DFT results

## InGaAl2Sb4 in Pmm2, at 4 GPa
GGA-PBE results
computed energy band gap: 0.62 eV

## BaSr2Sn3O9 in P4/mmm, constrained to the BaSr2Ti3O9 lattice
GGA-PBEsol results
remark: doubtful
harmonic average of the effective mass of holes over crystal directions: 1.097 m_0